Calculations on the CoAg₃Cu₂ (100) surface in C2/m (12.3 Å film) with vdW-DF-C09 yield a net magnetic moment of 0.24 μB per atom.

Calculations on a (100)-cut slab of Sc₄GeS₃ (about 8 Å thick, with In for the outermost Sc) with r2SCAN yield a density of states within about 0.2 eV of the Fermi level of 0.267 states/eV per atom.

With HSE06, we obtain for the BaPdP (100) surface in I4₁md (6.6 Å film) a work function of 3.17 eV.

With r2SCAN+SOC, we obtain for the MgY₄Te₅ (100) surface in I4/m (9.6 Å film) (remark: doubtful: it includes the strain energy of another functional's geometry) a surface energy of 0.49 J/m².

Calculations on neutral V_Sn in Pd₉AgSn₂ in P4/mmm (24-atom cell, from the pure elements) with PET-OMAD-S (machine-learned potential) yield a formation energy of 3.84 eV.

With MGGAC, we obtain for CaYPt₂ in Fm3̄m a density of states within about 0.4 eV of the Fermi level of 0.423 states/eV per atom.

With MS-PBEl, we obtain for S_Cl (site 2 of 2) in RbYIn₂Cl₆ in R3 (1 in 24) a calculated widest gap near the Fermi level of 2.045 eV and a calculated gap between filled and empty levels of 0.480 eV.

Calculations on Sr₄CaCdPNBi₂ in P4mm with r2SCAN yield a bulk modulus of 42 GPa.

Calculations on RhCoCu₂Al₆ in P3m1 with WC yield a density of states within about 0.4 eV of the Fermi level of 0.350 states/eV per atom.

Calculations on the (001) surface of Au5Ag2 in C2/c (11.2 Å film) with r2SCAN yield a density of states within about 0.2 eV of the Fermi level of 0.270 states/eV per atom.

With r2SCAN+rVV10, we obtain for the Rb₂NiCl₅ (100) surface in I4mm (10.5 Å film) an ionization potential of 6.83 eV.

With r2SCAN, we obtain for the Sr₂Ga₃ (100) surface in Fdd2 (10.4 Å film) a surface energy of 0.69 J/m².

Calculations on a neutral Zn vacancy (8-fold site) in Mg5CuZn4 in P4/mmm (40-atom cell, from the pure elements) with HSE06 (remark: doubtful: it includes the strain energy of another functional's geometry) yield a formation energy of 0.28 eV.

With MACE-MPA-0 (machine-learned potential), we obtain for ZrV4Ru5 in P4/mmm (remark: without LO-TO splitting) a highest zone-center phonon frequency of 259 cm⁻¹.

With PET-MAD-S 1.6+D3(BJ) (machine-learned potential), we obtain for neutral V_Te (next to 1 Bi and 5 Sb) in BiSb₅Se₆Te₃ in P1 (30-atom cell, from the pure elements) a formation energy of 1.61 eV.

Calculations on Hg_Zn in Pd₈Zn₂P in P4/mmm (1 in 8) with PET-OMAD-S (machine-learned potential) yield a substitution energy of 0.70 eV.